First-principles data

Calculations on Ag in an interstitial position in α-AlF3 (R-3c, #167) with DD-RSH-CAM (remark: a lower state may be missing; the guest may have taken a host atom's site; less sure for a partly filled d or f shell; a charge may not be stable; the host's gap may be too wide; this method missed its lab check) yield an ε(1-/0) − E_v of 12.85 eV and an E_c − ε(1-/0) of 2.68 eV.
Calculations on In_S defect in a free-standing 1T-HfS2 monolayer with r²SCAN+rVV10 + SOC (remark: a shallow level, mostly set by the cell's size; depends on the cell's size; such values missed their lab check) yield an ε(0/1+) − E_v of 1.36 eV, an E_c − ε(0/1+) of 0.21 eV and an ε(+1/0) vs. vacuum of -5.28 eV.
Calculations on a Fe-for-Ga substitution complexed with a P-for-N substitution in wurtzite GaN (P63mc, #186) (ground-state structure at each charge state q) with HSE06 (remark: not checked against measurements) yield an ε(1-/0) − E_v of 2.61 eV, a dε(0/-1)/dP, referenced to the VBM of 8 meV/GPa and a pressure dependence of the (0/-1) level depth below E_C, d(E_C − E_T)/dP of 30 meV/GPa.
Calculations on interstitial Ag in galena (PbS) (Fm-3m) with r²SCAN+rVV10 with HSE06 band edges + a hydrogenic model with r²SCAN's band mass (remark: a lower state may be missing; spin-orbit coupling matters here, and is left out; less sure for a partly filled d or f shell; this method missed its lab check) yield an ε(0/1+) − E_v of 0.80 eV and an E_c − ε(0/1+) of 0.00 eV.
Calculations on a P-for-Mg substitution in tetragonal ordered Mg0.5Zn0.5Se (P-4m2, #115) (alloy with an ordered atomic arrangement) with r²SCAN+rVV10 with HSE06 band edges (remark: an unsure finite-size correction; a charge may not be stable; the host's gap may be too narrow) yield an ε(2+/3+) − E_v of 0.43 eV and an E_c − ε(2+/3+) of 2.51 eV.
Calculations on a S-on-Zn antisite defect in zinc-blende SZn (F-43m, #216) (total magnetization (μB): 0 for q = 0, 1 for q = -1) with DD-r²SCAN yield an ε(1-/0) − E_v of 2.10 eV and an E_c − ε(1-/0) of 1.84 eV.
Calculations on a Ge substitutional complexed with a Mg substitutional in cubic C (Fd-3m, #227) (total magnetization (μB): 1 for q = -1, 0 for q = -2) with HISS (remark: it has rearranged away from the named sites; the pair isn't bound at some charges; this method missed its lab check) yield an ε(2-/1-) − E_v of 5.33 eV and an E_c − ε(2-/1-) of 0.69 eV.
Calculations on an Ir-for-Cd substitution in hexagonal CdSe with HSE06 (remark: spin-orbit coupling matters here, and is left out; less sure for a partly filled d or f shell) yield an ε(0/1+) − E_v of 0.67 eV and an E_c − ε(0/1+) of 0.91 eV.
Calculations on interstitial C in ZrSiO4 (I41/amd) with DD-RSH-CAM (remark: a lower state may be missing; this method missed its lab check) yield an ε(2+/4+) − E_v of 3.54 eV, an E_c − ε(2+/4+) of 4.46 eV, an ε(0/2+) − E_v of 4.35 eV, an E_c − ε(0/2+) of 3.64 eV, an ε(1-/0) − E_v of 5.15 eV and an E_c − ε(1-/0) of 2.85 eV.
Calculations on a Ga substitutional complexed with Mn in an interstitial position in c-Si (total magnetization (μB): 5 for q = +1, 4 for q = 0) with r²SCAN (remark: this method missed its lab check) yield an ε(0/1+) − E_v of 0.47 eV and an E_c − ε(0/1+) of 0.31 eV.
Calculations on Ge on Sb's site in BiSbTe3 (P2/m) (an ordered alloy) with DD-RSH-CAM + a hydrogenic model with r²SCAN's band mass (remark: an unsure finite-size correction; spin-orbit coupling matters here, and is left out; this method missed its lab check) yield an ε(1-/0) − E_v of 0.00 eV and an E_c − ε(1-/0) of 0.47 eV.
Calculations on a Re-for-Ge substitution in cristobalite-like GeSe2 (I-42d, #122) with HSE06 (remark: spin-orbit coupling matters here, and is left out; less sure for a partly filled d or f shell; the host's gap may be too narrow) yield an ε(0/1+) − E_v of 0.86 eV and an E_c − ε(0/1+) of 1.59 eV.